DFT results

At the MACE-MPA-0 (machine-learned potential) level, cubic antiperovskite Ba3NSb [#221] (remark: without LO-TO splitting) shows a highest zone-center phonon frequency of 82 cm-1.